{"compound": "β-Ga₂O₃", "space_group": "C2/m", "system": "vacancy-Ca pair (Va_O–Ca_Ga), 3 Ga around the O site (mean 1.91 Å) and 6 O around the Ga site (mean 2.00 Å), M = 0 μ_B for charge +1, 1 μ_B for charge 0", "method": "DD-r2SCAN", "remark": "one charge is never the lowest (negative U); one vibration describes it poorly; the host also self-traps holes; such barriers missed their lab check, and real ones can be far lower", "classical barrier to hole trapping by the defect in charge state 0, from configuration-coordinate curves [eV]": 1.13}
{"compound": "wurtzite AlN", "space_group": "P6₃mc", "system": "Ir-on-Al substitution (Ir_Al), overall spin moment 2 μB when the defect charge is 0, 3 μB when it is -1", "method": "r2SCAN", "remark": "from an extrapolated curve; such barriers missed their lab check, and real ones can be far lower", "classical barrier to hole trapping by the defect in charge state -1, from configuration-coordinate curves [eV]": 1.14}
{"compound": "monoclinic HfO2", "space_group": "P21/c", "system": "vacancy of O next to a vacancy of O, on the O site with 4 Hf neighbours at a mean 2.20 Å and the O site with 4 Hf neighbours at a mean 2.20 Å, net spin 0 μB at charge -2 and 1 μB at charge -3", "method": "DD-r2SCAN", "remark": "the spin is unsure; a lower electronic state was found; such barriers missed their lab check, and real ones can be far lower", "classical barrier to electron trapping by the defect in charge state -2, from configuration-coordinate curves [eV]": 0.00, "E_b (Marcus), electron capture, q = -2 [eV]": 0.01}
{"compound": "hexagonal La₂O₃", "system": "F-on-O substitution (F_O), 6-coordinate O site, mean O–La bond length 2.73 Å, spin-only moments 0 μB (charge +1) and 1 μB (charge 0)", "method": "DD-r2SCAN", "remark": "from an extrapolated curve; such barriers missed their lab check, and real ones can be far lower", "classical barrier to electron trapping by the defect in charge state +1, from configuration-coordinate curves [eV]": 0.05, "E_b (Marcus), electron capture, q = +1 [eV]": 0.06}
{"compound": "anatase (TiO₂)", "system": "Fe-on-Ti substitution (Fe_Ti), overall spin moment 4 μB when the defect charge is 0, 5 μB when it is -1", "method": "HSE06", "remark": "such barriers missed their lab check, and real ones can be far lower", "classical barrier to electron trapping by the defect in charge state 0, from configuration-coordinate curves [eV]": 0.38, "E_b (Marcus), electron capture, q = 0 [eV]": 0.43}
{"compound": "ordered Hf₀.₅Zr₀.₅O₂", "space_group": "Pc", "system": "Al-on-Hf substitution (Al_Hf), overall spin moment 2 μB when the defect charge is +1, 1 μB when it is 0", "method": "r2SCAN", "remark": "the same atoms are lower as another defect; one charge would lose its carrier to a band; the host also self-traps holes; from an extrapolated curve; such barriers missed their lab check, and real ones can be far lower", "classical barrier to hole trapping by the defect in charge state 0, from configuration-coordinate curves [eV]": 0.32, "Marcus barrier for valence-band hole capture by the 0 charge state [eV]": 0.33}
{"compound": "zinc-blende GaAs", "space_group": "F4̄3m", "system": "W-on-Ga substitution (W_Ga), overall spin moment 2 μB when the defect charge is +1, 1 μB when it is 0", "method": "HISS", "remark": "the spin is unsure; from an extrapolated curve; such barriers missed their lab check, and real ones can be far lower", "classical barrier to electron trapping by the defect in charge state +1, from configuration-coordinate curves [eV]": 0.99}
{"compound": "wurtzite GaN", "space_group": "P63mc", "system": "In on Ga's site next to interstitial N, net spin 1 μB at charge 0 and 0 μB at charge -1", "method": "r2SCAN", "remark": "the pair isn't bound at some charges; such barriers missed their lab check, and real ones can be far lower", "classical barrier to electron trapping by the defect in charge state 0, from configuration-coordinate curves [eV]": 0.09, "E_b (Marcus), electron capture, q = 0 [eV]": 0.08, "classical barrier to hole trapping by the defect in charge state -1, from configuration-coordinate curves [eV]": 0.85, "Marcus barrier for valence-band hole capture by the -1 charge state [eV]": 0.51}
{"compound": "α-quartz SiO₂", "space_group": "P3₂21", "system": "vacancy-Mg pair (Va_O–Mg_Si), overall spin moment 1 μB when the defect charge is -1, 0 μB when it is -2, metastable arrangement when it is -2", "method": "HISS", "remark": "such barriers missed their lab check, and real ones can be far lower", "classical barrier to electron trapping by the defect in charge state -1, from configuration-coordinate curves [eV]": 0.09, "E_b (Marcus), electron capture, q = -1 [eV]": 0.12, "Marcus barrier for valence-band hole capture by the -2 charge state [eV]": 2.40}
{"compound": "Si-I", "system": "Ni-Bi pair (Niᵢ–Bi_Si), overall spin moment 0 μB when the defect charge is +1, 1 μB when it is 0", "method": "HISS", "remark": "the pair isn't bound at some charges; depends on the cell's size; such barriers missed their lab check, and real ones can be far lower", "classical barrier to electron trapping by the defect in charge state +1, from configuration-coordinate curves [eV]": 0.07, "E_b (Marcus), electron capture, q = +1 [eV]": 0.03}
{"compound": "zincite (ZnO)", "system": "Bi-on-Zn substitution (Bi_Zn), overall spin moment 1 μB when the defect charge is +2, 0 μB when it is +1", "method": "DD-r2SCAN", "remark": "from an extrapolated curve; such barriers missed their lab check, and real ones can be far lower", "classical barrier to electron trapping by the defect in charge state +2, from configuration-coordinate curves [eV]": 1.17}
{"compound": "tetragonal TiSrO₃", "system": "Al-on-Ti substitution (Al_Ti), overall spin moment 2 μB when the defect charge is +1, 1 μB when it is 0", "method": "HSE06", "remark": "one charge is never the lowest (negative U); depends on the cell's size; may include a distortion of the host itself; from an extrapolated curve; such barriers missed their lab check, and real ones can be far lower", "classical barrier to electron trapping by the defect in charge state +1, from configuration-coordinate curves [eV]": 0.78, "E_b (Marcus), electron capture, q = +1 [eV]": 0.71, "classical barrier to hole trapping by the defect in charge state 0, from configuration-coordinate curves [eV]": 0.13, "Marcus barrier for valence-band hole capture by the 0 charge state [eV]": 0.15}
{"compound": "rutile GeO₂", "space_group": "P4₂/mnm", "system": "Zn-on-Ge substitution (Zn_Ge), overall spin moment 1 μB when the defect charge is -1, 0 μB when it is -2", "method": "r2SCAN", "remark": "from an extrapolated curve; such barriers missed their lab check, and real ones can be far lower", "classical barrier to hole trapping by the defect in charge state -2, from configuration-coordinate curves [eV]": 0.00}
{"compound": "monoclinic ZrO2", "space_group": "P21/c", "system": "Ni on Zr's site, net spin 1 μB at charge +1 and 2 μB at charge 0", "method": "HSE06", "remark": "the same atoms are lower as another defect; the host also self-traps holes; such barriers missed their lab check, and real ones can be far lower", "classical barrier to hole trapping by the defect in charge state 0, from configuration-coordinate curves [eV]": 0.04, "Marcus barrier for valence-band hole capture by the 0 charge state [eV]": 0.04}
{"compound": "beta-Si3N4", "space_group": "P63/m", "system": "vacancy of N next to interstitial H, on the N site with 3 Si neighbours at a mean 1.74 Å, net spin 0 μB at charge 0 and 1 μB at charge -1, in a metastable form at charge 0", "method": "r2SCAN", "remark": "one charge is never the lowest (negative U); from an extrapolated curve; such barriers missed their lab check, and real ones can be far lower", "classical barrier to electron trapping by the defect in charge state 0, from configuration-coordinate curves [eV]": 0.06}
{"compound": "cubic Y2O3", "space_group": "Ia-3", "system": "Ni on Y's site, on the Y site with 6 O neighbours at a mean 2.28 Å, net spin 2 μB at charge -1 and 1 μB at charge -2, in a metastable form at charge -1", "method": "r2SCAN", "remark": "one vibration describes it poorly; such barriers missed their lab check, and real ones can be far lower", "classical barrier to electron trapping by the defect in charge state -1, from configuration-coordinate curves [eV]": 0.11}
{"compound": "bixbyite In₂O₃", "system": "C-on-O substitution (C_O), overall spin moment 1 μB when the defect charge is +3, 0 μB when it is +2", "method": "r2SCAN", "remark": "it has rearranged away from the named sites; a lower state was found; one charge is never the lowest (negative U); from an extrapolated curve; such barriers missed their lab check, and real ones can be far lower", "classical barrier to electron trapping by the defect in charge state +3, from configuration-coordinate curves [eV]": 0.00, "E_b (Marcus), electron capture, q = +3 [eV]": 0.00}
{"compound": "rutile SnO₂", "system": "Hg-on-Sn substitution (Hg_Sn), overall spin moment 1 μB when the defect charge is -1, 0 μB when it is -2", "method": "HISS", "remark": "such barriers missed their lab check, and real ones can be far lower", "classical barrier to electron trapping by the defect in charge state -1, from configuration-coordinate curves [eV]": 0.05, "E_b (Marcus), electron capture, q = -1 [eV]": 0.07, "Marcus barrier for valence-band hole capture by the -2 charge state [eV]": 0.74}